First-principles data

1. α-cristobalite SiO2(101) with 4.9 single silanols per nm², band of the Hf-O stretch of OH bonded to Hf (mixed with the motion of the slab's own bonds; the highest in wavenumber of 3 such; one mode per cell) at the reacting site before the step Hf-O-H* + ZrCl4 → Hf-O-ZrCl3* + HCl (earlier: HfCl4 binds at O-H and loses Cl as HCl, then H2O replaces the grafted group's Cl with OH, releasing HCl (three times)), 1.6 nm² cell: r2SCAN+rVV10 bond length averaged over the stretching bonds 1.916 Å, axial component of the bond's Cartesian interatomic force constant 25.2 eV/Å²
2. Si (001) (2×1 phase, H-capped elsewhere), band of the Si-H stretch of SiH bonded to B and two Si (one mode per cell) at the reacting site after the step BH3(g) → BH2* + H* (at the two atoms of one dimer (bare Si and bare Ge)), slab model with a cell area of 2.4 nm²: r2SCAN+rVV10 (remark: the product may have lower forms) bond length averaged over the stretching bonds 1.500 Å, axial component of the bond's Cartesian interatomic force constant 15.3 eV/Å²